| formula | system | functional | displacement of Ag from the lattice site [Å] |
|---|---|---|---|
| GaN | substitutional silver on the gallium site (Ag_Ga), charge state -2 | r²SCAN | 0.09 |